Relaxed structures from a DFT study of a Ga dangling bond (backed by three N) near the interface of SiO2 on GaN(1-100)

They can include metastable forms and reference structures, such as a clean host or a free molecule. Learned potentials proposed many of the starting structures, and made any amorphous part.

A reaction's end (Ga80H5N80O70Si35, charge +1), relaxed in r2SCAN:
270
Lattice="12.7344 0 0 0 10.3688 0 -0.7418 0.9081 25.2844" pbc="T T T"
N 10.897 4.723 0.408
Ga 10.914 2.761 0.613
N 4.579 4.851 0.62
Ga 1.398 8.039 0.611
N 10.854 9.894 0.63
N 1.463 10.033 0.605
Ga 1.408 2.805 0.683
N 7.717 4.615 0.687
N 1.4 4.754 0.664
Ga 10.941 7.922 0.666
Ga 7.743 8.006 0.703
Ga 4.597 2.896 0.794
Ga 4.546 8.06 0.807
N 4.621 10.017 0.815
Ga 7.748 2.711 0.929
N 7.705 9.988 0.883
Ga 12.545 0.247 1.528
Ga 9.34 5.366 1.55
Ga 12.493 5.427 1.48
N 12.513 2.194 1.57
Ga 2.972 5.482 1.597
N 9.342 7.319 1.623
N 12.551 7.381 1.589
Ga 9.351 0.231 1.733
Ga 2.987 0.286 1.699
N 2.989 2.236 1.669
N 9.413 2.166 1.72
Ga 6.171 5.427 1.653
N 2.923 7.424 1.674
N 6.169 7.376 1.67
Ga 6.137 0.273 1.843
N 6.13 2.208 1.807
N 12.507 4.788 3.346
Ga 12.515 2.829 3.424
N 2.974 4.81 3.429
N 9.351 4.778 3.412
Ga 12.535 8.006 3.435
N 12.528 9.971 3.377
Ga 9.376 2.828 3.528
Ga 2.972 2.857 3.501
N 6.157 4.803 3.484
Ga 2.944 8.026 3.508
Ga 6.162 7.999 3.526
Ga 9.352 7.972 3.476
N 9.354 9.931 3.513
N 2.97 9.983 3.496
Ga 6.157 2.854 3.598
N 6.154 9.949 3.6
Ga 1.357 5.429 4.345
Ga 10.964 0.226 4.39
Ga 1.359 0.251 4.381
N 1.362 2.205 4.371
N 4.546 2.203 4.443
N 7.778 2.188 4.438
N 10.964 2.182 4.407
Ga 4.55 5.441 4.403
Ga 7.77 5.423 4.394
Ga 10.949 5.421 4.352
N 1.359 7.38 4.411
N 4.545 7.388 4.417
N 7.765 7.367 4.416
N 10.958 7.37 4.386
Ga 4.543 0.249 4.462
Ga 7.772 0.23 4.458
Ga 1.365 2.835 6.221
Ga 10.942 2.829 6.242
N 1.365 4.79 6.188
N 4.561 4.794 6.232
N 7.763 4.784 6.226
N 10.938 4.785 6.195
Ga 10.957 8.007 6.241
N 1.369 9.972 6.211
N 10.951 9.961 6.22
Ga 4.556 2.841 6.271
Ga 7.768 2.83 6.273
Ga 1.372 8.016 6.256
Ga 4.548 8.015 6.27
Ga 7.759 8.008 6.264
N 4.548 9.966 6.269
N 7.761 9.96 6.27
N 2.953 2.193 7.138
Ga 2.953 5.43 7.14
N 6.164 2.193 7.158
N 9.357 2.19 7.178
N 12.521 2.189 7.151
Ga 6.166 5.425 7.154
Ga 9.357 5.419 7.157
Ga 12.519 5.424 7.15
N -0.198 7.376 7.201
N 2.955 7.382 7.197
N 6.149 7.375 7.164
N 9.366 7.37 7.154
Ga -0.205 10.603 7.162
Ga 2.95 10.607 7.166
Ga 6.152 10.605 7.166
Ga 9.364 10.603 7.163
Ga -0.225 2.832 8.983
Ga 2.96 2.833 8.968
Ga 6.165 2.836 8.994
Ga 9.342 2.83 9.024
N -0.222 4.788 8.987
N 2.954 4.79 8.967
N 6.17 4.789 8.989
N 9.352 4.78 8.993
Ga 6.142 8.012 9.011
Ga 9.37 8.012 8.992
N -0.206 9.961 8.988
N 2.955 9.966 8.988
N 6.145 9.961 8.982
N 9.353 9.967 8.988
Ga -0.18 8.013 9.062
Ga 2.955 8.021 9.061
N 1.369 2.172 9.856
N 4.565 2.18 9.861
N 7.74 2.207 9.95
N 10.933 2.195 9.938
Ga 4.557 5.436 9.877
Ga 7.768 5.402 9.938
Ga 1.369 5.45 9.909
N 7.764 7.354 9.859
N 10.952 7.362 9.95
Ga 1.378 10.576 9.939
Ga 4.55 10.589 9.911
Ga 7.737 10.62 9.878
Ga 10.945 10.605 9.913
Ga 10.929 5.408 9.952
N 4.549 7.386 9.979
N 1.4 7.395 10.078
Ga 1.374 2.865 11.636
Ga 7.771 8.029 11.648
Ga 4.55 2.84 11.664
N 1.358 4.828 11.716
N 4.559 4.798 11.678
N 10.946 9.949 11.726
N 4.529 9.954 11.728
N 7.72 9.974 11.674
Ga 7.71 2.829 11.817
Ga 10.938 2.844 11.779
N 7.785 4.771 11.797
N 10.905 4.792 11.801
Ga 4.572 8.02 11.849
Ga 10.956 8 11.775
N 1.383 9.928 11.76
Ga 1.41 8.009 12.021
N 2.947 2.222 12.517
N -0.168 2.143 12.61
N 9.335 2.143 12.643
N 6.248 7.329 12.612
Ga 9.323 10.579 12.597
N 6.087 2.135 12.721
Ga 2.98 5.408 12.656
Ga 6.144 5.373 12.655
N 9.319 7.417 12.651
Ga -0.205 10.542 12.696
Ga 6.132 10.541 12.669
Ga 2.958 10.611 12.721
Ga -0.216 5.367 12.751
Ga 9.341 5.436 12.81
N -0.245 7.319 12.911
N 3.097 7.364 13.11
H 9.364 2.419 13.627
Si 0.031 2.759 14.241
Si 2.888 2.858 14.162
O 2.878 4.446 14.159
O 5.989 4.404 14.186
O 6.092 9.533 14.193
O 9.161 9.771 14.194
H 2.881 10.277 14.196
Si 5.751 2.832 14.328
O -0.19 4.342 14.254
Si 6.37 7.96 14.26
Si 9.216 8.175 14.26
O -0.23 9.614 14.275
Si 12.148 8.073 14.518
O 9.473 5.031 14.588
O 1.5 2.291 14.778
O 4.266 2.348 14.821
Si 3.628 7.478 14.89
O 7.828 7.592 14.895
O 10.603 7.747 14.948
O 5.206 7.075 14.952
O 11.632 1.937 15.051
O 6.663 2.14 15.434
O 3.678 8.918 15.684
O 0.164 7.382 15.764
O 2.847 6.45 15.857
Si 9.357 4.721 16.161
O 7.899 4.134 16.503
Si 11.374 2.318 16.596
O 10.391 3.567 16.63
Si 7.273 2.699 16.815
O 8.261 1.48 17.129
O 0.057 2.738 17.24
O 9.584 5.899 17.249
Si 3.886 9.177 17.285
O 10.797 1.061 17.432
Si 0.093 7.593 17.381
Si 2.782 6.427 17.488
O 0.385 9.175 17.58
O 2.787 10.309 17.658
O 1.242 6.599 17.952
O 3.622 7.727 17.98
O 5.278 9.65 18.004
O 6.316 2.946 18.078
Si 9.367 1.081 18.188
O 3.423 5.112 18.173
O 11.476 7.293 18.201
Si 1.424 10.006 18.48
Si 10.114 6.539 18.626
Si 0.435 2.528 18.793
O 9.048 10.013 18.782
O 0.8 0.987 19.067
O 1.637 3.488 19.142
O 8.947 7.508 19.188
Si 3.109 4.028 19.342
O 9.385 2.215 19.352
O 4.143 2.797 19.357
Si 5.728 2.563 19.518
Si 5.613 9.861 19.599
O 11.929 2.97 19.714
O 1.81 9.029 19.687
Si 8.541 8.915 19.827
O 6.037 1.026 19.872
O 10.426 5.585 19.928
O 6.932 8.999 20.052
Si 10.601 2.407 20.405
O 4.303 9.559 20.529
O 6.355 3.435 20.746
O 3.172 4.657 20.823
Si 2.899 8.777 20.828
O 10.951 0.926 20.944
O 3.278 7.228 20.894
O 8.163 5.318 21.188
O 5.492 5.872 21.223
O 9.376 9.168 21.233
Si 9.767 5.072 21.323
O 10.1 3.489 21.492
Si 6.673 4.801 21.543
Si 3.888 5.901 21.515
Si 10.733 9.922 21.744
O 12.048 8.97 21.78
O 2.056 9.149 22.155
O 10.357 5.77 22.704
Si 0.578 9.27 22.798
O 3.503 5.814 23.101
O 0.275 10.852 23.145
O 6.65 4.681 23.176
H 8.181 10.179 23.264
O 10.463 10.428 23.267
O 8.183 11.036 23.73
O 2.607 0.918 23.832
O 8.264 6.605 23.922
O 5.413 11.085 23.867
Si 9.873 6.476 24.089
O 5.642 6.866 24.144
Si 6.889 5.865 24.243
O 0.534 8.41 24.162
Si 9.862 1.068 24.313
Si 1.071 1.29 24.266
O 10.067 2.632 24.351
O 0.748 2.851 24.363
Si 4.045 6.648 24.36
O 10.399 7.957 24.351
Si 4.003 1.312 24.498
O 4.121 2.902 24.54
O 3.475 8.127 24.511
H 7.111 8.778 24.459
Si 6.792 1.189 24.575
O 7.102 2.723 24.637
H 0.688 6.004 24.983

A reaction's end (Ga80H5N80O70Si35, charge +1), relaxed in r2SCAN:
270
Lattice="12.7344 0 0 0 10.3688 0 -0.7418 0.9081 25.2844" pbc="T T T"
N 10.893 4.715 0.406
Ga 10.912 2.738 0.581
N 4.585 4.859 0.615
Ga 1.392 8.049 0.599
Ga 10.968 7.954 0.634
N 10.856 9.899 0.635
N 1.467 10.039 0.593
Ga 1.406 2.804 0.672
N 7.714 4.613 0.696
N 1.4 4.756 0.657
Ga 4.591 2.894 0.785
Ga 4.517 8.084 0.802
N 4.623 10.027 0.817
Ga 7.737 2.708 0.946
N 7.698 9.982 0.875
Ga 7.734 8.083 0.954
Ga 12.532 0.248 1.496
Ga 9.347 5.342 1.54
Ga 12.49 5.425 1.471
N 12.512 2.197 1.561
Ga 2.967 5.483 1.591
N 9.343 7.314 1.589
N 12.55 7.379 1.585
Ga 9.374 0.234 1.721
Ga 2.98 0.295 1.69
N 2.986 2.245 1.67
N 9.408 2.165 1.719
Ga 6.167 5.407 1.659
N 2.917 7.426 1.67
N 6.144 7.369 1.675
Ga 6.129 0.289 1.838
N 6.116 2.216 1.823
N 12.507 4.788 3.341
Ga 12.513 2.826 3.411
N 2.972 4.814 3.425
N 9.351 4.783 3.407
Ga 12.538 8.014 3.425
N 12.528 9.976 3.365
Ga 9.375 2.827 3.524
Ga 2.967 2.859 3.499
N 6.153 4.806 3.491
Ga 2.934 8.031 3.504
Ga 9.366 7.978 3.493
N 9.35 9.931 3.509
N 2.967 9.987 3.49
Ga 6.149 2.855 3.61
Ga 6.141 8.007 3.56
N 6.151 9.953 3.598
Ga 1.353 5.43 4.341
Ga 10.953 5.415 4.349
Ga 10.968 0.228 4.383
Ga 1.353 0.253 4.374
N 1.358 2.208 4.369
N 4.538 2.205 4.449
N 7.777 2.191 4.44
N 10.963 2.183 4.403
Ga 4.541 5.44 4.407
Ga 7.771 5.421 4.395
N 1.354 7.382 4.409
N 4.533 7.387 4.421
N 7.764 7.37 4.407
N 10.961 7.368 4.379
Ga 7.772 0.234 4.457
Ga 4.535 0.253 4.462
Ga 1.362 2.835 6.219
Ga 10.942 2.829 6.24
N 1.363 4.791 6.185
N 4.558 4.795 6.234
N 7.762 4.786 6.225
N 10.937 4.785 6.192
Ga 10.958 8.008 6.241
N 1.367 9.973 6.206
N 10.95 9.961 6.214
Ga 4.551 2.841 6.277
Ga 7.767 2.831 6.276
Ga 1.369 8.018 6.254
Ga 4.541 8.018 6.278
Ga 7.759 8.011 6.267
N 4.545 9.967 6.268
N 7.759 9.961 6.268
N 2.949 2.193 7.141
Ga 2.949 5.43 7.143
Ga 12.518 5.423 7.15
N 6.162 2.194 7.159
N 9.357 2.19 7.177
N 12.52 2.189 7.15
Ga 6.164 5.425 7.155
Ga 9.358 5.418 7.157
N -0.2 7.376 7.199
N 2.95 7.382 7.198
N 6.148 7.376 7.161
N 9.366 7.37 7.15
Ga -0.206 10.603 7.161
Ga 2.946 10.609 7.167
Ga 6.15 10.606 7.166
Ga 9.364 10.604 7.161
Ga -0.225 2.831 8.984
Ga 2.958 2.832 8.972
Ga 6.165 2.836 8.997
Ga 9.342 2.83 9.026
N -0.222 4.788 8.985
N 2.952 4.79 8.968
N 6.169 4.789 8.988
N 9.352 4.78 8.992
Ga 6.141 8.012 9.012
Ga 9.371 8.012 8.992
N -0.207 9.96 8.986
N 2.954 9.966 8.988
N 6.144 9.961 8.981
N 9.353 9.967 8.985
Ga -0.181 8.012 9.062
Ga 2.953 8.021 9.064
N 1.367 2.171 9.858
N 4.564 2.18 9.862
N 7.74 2.206 9.95
N 10.932 2.195 9.939
Ga 1.368 5.45 9.912
Ga 4.556 5.435 9.879
Ga 7.768 5.401 9.939
N 7.764 7.354 9.857
N 10.952 7.361 9.948
Ga 1.377 10.576 9.941
Ga 4.548 10.589 9.912
Ga 7.737 10.619 9.878
Ga 10.945 10.604 9.913
Ga 10.929 5.407 9.953
N 4.548 7.385 9.978
N 1.398 7.394 10.078
Ga 1.374 2.864 11.64
Ga 7.772 8.028 11.648
Ga 4.55 2.839 11.666
N 1.358 4.826 11.717
N 4.559 4.797 11.678
N 10.946 9.947 11.724
N 4.529 9.953 11.727
N 7.72 9.973 11.672
Ga 7.711 2.828 11.819
Ga 10.939 2.843 11.782
N 7.785 4.77 11.795
N 10.905 4.79 11.8
Ga 10.957 7.998 11.776
N 1.383 9.927 11.76
Ga 4.571 8.019 11.851
Ga 1.41 8.008 12.025
N 2.947 2.221 12.519
N -0.167 2.14 12.613
N 9.336 2.141 12.644
N 6.248 7.327 12.61
N 9.32 7.415 12.649
Ga 9.323 10.577 12.597
N 6.088 2.133 12.721
Ga 2.981 5.407 12.658
Ga 6.145 5.372 12.655
Ga -0.205 10.541 12.697
Ga 6.132 10.54 12.669
Ga 2.958 10.609 12.723
Ga -0.216 5.364 12.755
Ga 9.341 5.434 12.811
N -0.245 7.317 12.911
N 3.097 7.363 13.111
H 9.365 2.416 13.629
Si 0.032 2.755 14.247
Si 2.89 2.857 14.165
O 2.88 4.445 14.159
O 5.99 4.402 14.184
O 6.092 9.53 14.191
O 9.16 9.768 14.193
H 2.881 10.272 14.198
Si 5.754 2.83 14.329
O -0.192 4.337 14.256
Si 6.371 7.957 14.259
Si 9.216 8.172 14.26
O -0.23 9.611 14.273
Si 12.148 8.071 14.52
O 9.468 5.027 14.585
O 1.504 2.291 14.781
O 4.269 2.346 14.82
O 5.208 7.069 14.949
Si 3.63 7.476 14.896
O 7.828 7.589 14.893
O 10.603 7.744 14.945
O 11.642 1.925 15.059
O 6.668 2.14 15.433
O 3.687 8.915 15.688
O 0.166 7.381 15.764
O 2.849 6.447 15.862
Si 9.358 4.714 16.159
O 7.898 4.133 16.506
Si 11.375 2.308 16.603
O 10.387 3.553 16.615
Si 7.277 2.696 16.818
O 8.263 1.476 17.128
O 9.601 5.889 17.243
O 0.049 2.741 17.255
Si 3.896 9.176 17.291
O 10.796 1.051 17.436
Si 0.095 7.598 17.382
Si 2.783 6.427 17.494
O 0.394 9.179 17.572
O 2.795 10.309 17.658
O 1.242 6.603 17.953
O 3.627 7.724 17.981
O 5.287 9.646 18.008
O 6.314 2.943 18.076
Si 9.366 1.081 18.196
O 3.42 5.111 18.181
O 11.475 7.304 18.195
Si 1.431 10.008 18.478
Si 10.114 6.546 18.619
Si 0.431 2.526 18.808
O 9.038 10.024 18.802
O 0.81 0.987 19.069
O 1.632 3.492 19.157
O 8.933 7.509 19.155
O 9.388 2.234 19.338
Si 3.108 4.024 19.349
O 4.142 2.793 19.357
Si 5.728 2.56 19.518
Si 5.626 9.855 19.605
O 11.93 2.955 19.738
O 1.815 9.027 19.682
Si 8.551 8.906 19.84
O 6.037 1.025 19.873
O 10.431 5.6 19.928
O 6.938 8.991 20.059
Si 10.589 2.397 20.415
O 4.311 9.548 20.529
O 6.35 3.444 20.742
O 3.186 4.65 20.832
Si 2.903 8.774 20.821
O 10.907 0.914 20.95
O 3.271 7.22 20.884
O 8.164 5.331 21.175
O 5.502 5.889 21.206
O 9.414 9.106 21.222
Si 9.766 5.075 21.314
O 10.089 3.495 21.489
Si 6.677 4.814 21.526
Si 3.9 5.905 21.504
O 12.056 8.977 21.776
Si 10.718 9.912 21.776
O 2.068 9.138 22.152
O 10.336 5.765 22.709
Si 0.584 9.28 22.783
O 3.552 5.826 23.101
O 0.314 10.868 23.113
O 6.653 4.713 23.165
O 10.528 10.428 23.298
O 2.632 0.903 23.834
O 8.206 11.009 23.829
O 5.436 11.074 23.88
O 8.26 6.649 23.962
Si 9.876 6.477 24.091
Si 1.094 1.294 24.248
O 5.675 6.913 24.18
O 0.547 8.422 24.154
H 6.703 8.648 24.231
H 7.38 9.005 24.203
Si 9.753 1.039 24.272
Si 6.899 5.864 24.253
O 10.061 2.608 24.352
O 0.784 2.857 24.355
Si 4.063 6.664 24.363
O 10.427 7.945 24.352
Si 6.862 1.201 24.517
Si 4.03 1.314 24.488
O 4.105 2.907 24.533
O 3.497 8.144 24.505
O 6.985 2.761 24.654
H 0.687 6.009 24.977

A reaction's end (Ga80H5N80O70Si35, charge +1), relaxed in HSE06:
270
Lattice="12.7344 0 0 0 10.3688 0 -0.7418 0.9081 25.2844" pbc="T T T"
N 10.892 4.711 0.414
Ga 10.91 2.731 0.595
N 4.597 4.861 0.602
Ga 1.387 8.058 0.607
N 10.855 9.899 0.648
N 1.467 10.044 0.605
Ga 1.403 2.801 0.684
N 7.697 4.616 0.677
N 1.4 4.756 0.667
Ga 10.944 7.949 0.65
Ga 4.594 2.882 0.803
Ga 4.542 8.089 0.835
Ga 7.733 8.067 0.789
N 4.625 10.032 0.83
N 7.698 10.008 0.903
Ga 7.734 2.693 0.963
Ga 12.525 0.247 1.505
Ga 9.347 5.368 1.547
Ga 12.488 5.429 1.481
N 12.513 2.197 1.572
Ga 2.959 5.487 1.604
N 9.334 7.323 1.606
N 12.549 7.382 1.587
Ga 9.362 0.228 1.73
Ga 2.983 0.298 1.697
N 9.407 2.17 1.729
N 2.986 2.251 1.68
Ga 6.167 5.431 1.684
N 2.924 7.427 1.661
N 6.154 7.375 1.695
Ga 6.141 0.285 1.848
N 6.112 2.222 1.835
N 12.506 4.791 3.347
Ga 12.513 2.827 3.42
N 2.977 4.817 3.427
N 9.346 4.785 3.407
Ga 12.533 8.015 3.429
N 12.529 9.978 3.373
Ga 9.376 2.829 3.531
Ga 2.968 2.859 3.509
N 6.154 4.805 3.496
Ga 2.94 8.032 3.506
Ga 9.355 7.98 3.477
N 9.352 9.935 3.52
N 2.968 9.988 3.495
Ga 6.149 2.854 3.622
Ga 6.155 8.008 3.552
N 6.15 9.956 3.609
Ga 1.353 5.432 4.346
Ga 10.966 0.228 4.388
Ga 1.354 0.253 4.377
N 1.359 2.21 4.375
N 7.777 2.193 4.445
N 10.964 2.186 4.408
Ga 4.545 5.447 4.413
Ga 7.773 5.427 4.401
Ga 10.949 5.422 4.351
N 1.357 7.384 4.406
N 4.537 7.392 4.423
N 7.766 7.371 4.417
N 10.957 7.372 4.38
Ga 7.773 0.233 4.462
Ga 4.538 0.252 4.467
N 4.537 2.207 4.456
Ga 1.364 2.836 6.223
Ga 10.943 2.831 6.242
N 1.366 4.793 6.186
N 4.56 4.797 6.237
N 7.764 4.787 6.229
N 10.937 4.788 6.193
Ga 10.957 8.01 6.238
N 1.369 9.975 6.209
N 10.952 9.964 6.219
Ga 4.552 2.842 6.281
Ga 7.769 2.832 6.279
Ga 1.371 8.02 6.253
Ga 4.544 8.02 6.277
Ga 7.761 8.012 6.268
N 4.546 9.97 6.273
N 7.761 9.963 6.274
N 2.95 2.196 7.144
Ga 2.95 5.433 7.143
Ga 12.519 5.426 7.149
N 6.163 2.196 7.16
N 9.359 2.193 7.179
N 12.521 2.192 7.152
Ga 6.166 5.428 7.157
Ga 9.359 5.421 7.159
N -0.199 7.378 7.197
N 2.951 7.385 7.198
N 6.149 7.378 7.162
N 9.368 7.373 7.153
Ga -0.205 10.605 7.161
Ga 2.947 10.61 7.168
Ga 6.151 10.607 7.167
Ga 9.366 10.605 7.162
Ga -0.222 2.833 8.984
Ga 2.96 2.834 8.972
Ga 6.166 2.838 8.995
Ga 9.346 2.831 9.024
N -0.22 4.791 8.986
N 2.954 4.792 8.968
N 6.171 4.791 8.988
N 9.355 4.782 8.993
Ga 6.144 8.013 9.01
Ga 9.373 8.013 8.991
N -0.204 9.962 8.987
N 2.955 9.968 8.989
N 6.146 9.963 8.981
N 9.356 9.969 8.986
Ga -0.179 8.014 9.059
Ga 2.955 8.023 9.062
N 1.37 2.175 9.86
N 4.566 2.182 9.861
N 7.742 2.208 9.946
N 10.936 2.198 9.938
Ga 4.558 5.437 9.876
Ga 7.77 5.403 9.937
Ga 1.371 5.452 9.91
N 7.766 7.356 9.856
N 10.955 7.364 9.948
Ga 1.379 10.578 9.939
Ga 4.551 10.59 9.909
Ga 7.739 10.621 9.874
Ga 10.948 10.606 9.911
Ga 10.931 5.41 9.953
N 4.55 7.387 9.975
N 1.4 7.396 10.076
Ga 1.377 2.866 11.64
Ga 7.774 8.03 11.644
Ga 4.554 2.841 11.664
N 1.362 4.829 11.715
N 4.562 4.798 11.674
N 10.95 9.95 11.721
N 4.532 9.954 11.723
N 7.723 9.975 11.668
Ga 7.715 2.829 11.812
Ga 10.943 2.845 11.779
N 7.789 4.772 11.792
N 10.907 4.793 11.802
Ga 4.576 8.02 11.845
Ga 10.959 8.002 11.774
N 1.385 9.928 11.757
Ga 1.412 8.009 12.018
N 2.952 2.223 12.516
N -0.163 2.143 12.613
N 9.339 2.142 12.635
Ga 6.148 5.371 12.648
N 6.251 7.327 12.603
N 9.321 7.418 12.644
Ga 9.326 10.577 12.589
N 6.093 2.134 12.714
Ga -0.212 5.366 12.75
Ga 2.986 5.405 12.654
Ga -0.202 10.542 12.692
Ga 6.135 10.54 12.662
Ga 2.962 10.611 12.716
Ga 9.342 5.438 12.81
N -0.241 7.32 12.906
N 3.102 7.363 13.1
H 9.365 2.412 13.618
Si 0.043 2.759 14.243
Si 2.899 2.856 14.159
O -0.181 4.338 14.247
O 2.89 4.44 14.152
O 5.99 4.399 14.172
Si 6.374 7.959 14.249
O 6.094 9.527 14.179
O 9.16 9.768 14.183
H 2.886 10.273 14.197
Si 5.759 2.83 14.319
Si 9.216 8.176 14.25
O -0.23 9.611 14.263
Si 12.146 8.075 14.512
O 9.45 5.042 14.589
O 1.512 2.295 14.778
O 4.278 2.345 14.812
O 5.212 7.069 14.935
Si 3.637 7.477 14.879
O 7.829 7.597 14.883
O 10.603 7.751 14.932
O 11.655 1.935 15.058
O 6.681 2.15 15.422
O 3.698 8.909 15.679
O 2.848 6.451 15.84
O 0.156 7.392 15.763
Si 9.347 4.723 16.159
O 7.89 4.145 16.515
Si 11.367 2.32 16.594
O 10.373 3.556 16.595
Si 7.265 2.708 16.813
O 8.243 1.494 17.155
O 0.03 2.757 17.262
O 9.597 5.885 17.254
Si 3.897 9.161 17.281
O 10.781 1.062 17.416
Si 0.09 7.593 17.379
Si 2.779 6.422 17.468
O 0.391 9.168 17.591
O 2.795 10.293 17.639
O 1.242 6.597 17.933
O 6.274 2.955 18.048
O 3.624 7.711 17.965
O 5.281 9.627 18.011
Si 9.365 1.089 18.195
O 3.412 5.105 18.155
O 11.479 7.288 18.197
Si 1.439 10.005 18.471
Si 10.112 6.547 18.624
Si 0.429 2.528 18.805
O 9.047 10.027 18.792
O 0.826 0.992 19.045
O 1.625 3.499 19.148
O 8.938 7.518 19.157
O 9.408 2.227 19.348
Si 3.097 4.033 19.331
O 4.129 2.805 19.363
Si 5.713 2.563 19.494
Si 5.632 9.858 19.599
O 1.837 9.043 19.684
O 6.028 1.033 19.844
O 11.944 2.945 19.755
Si 8.563 8.918 19.836
O 10.421 5.605 19.936
O 6.949 9.008 20.053
Si 10.602 2.392 20.427
O 4.327 9.56 20.538
O 6.354 3.447 20.708
O 3.173 4.68 20.806
Si 2.916 8.8 20.83
O 3.291 7.249 20.916
O 10.919 0.916 20.969
O 8.171 5.315 21.207
O 5.505 5.882 21.197
O 9.427 9.116 21.213
Si 9.779 5.073 21.325
O 10.102 3.496 21.492
Si 6.677 4.8 21.505
Si 3.905 5.912 21.486
O 12.061 8.984 21.796
Si 10.721 9.917 21.793
O 2.073 9.16 22.153
O 10.36 5.759 22.714
Si 0.592 9.291 22.794
O 6.608 4.682 23.148
O 3.567 5.811 23.092
O 0.317 10.871 23.133
O 10.523 10.428 23.311
O 8.207 11.026 23.845
O 2.634 0.908 23.852
O 8.277 6.593 23.93
O 5.436 11.091 23.895
Si 9.899 6.465 24.1
O 5.702 6.892 24.05
Si 6.962 5.775 24.245
H 6.06 7.84 24.206
O 0.586 8.426 24.16
Si 9.746 1.037 24.288
Si 1.098 1.297 24.265
O 10.07 2.603 24.37
O 0.791 2.859 24.369
Si 4.007 6.64 24.37
O 10.425 7.932 24.37
Si 6.866 1.197 24.543
Si 4.033 1.319 24.502
O 4.094 2.911 24.545
O 3.603 8.157 24.503
H 6.885 8.769 24.506
O 6.98 2.767 24.663
H 0.679 6.006 24.989
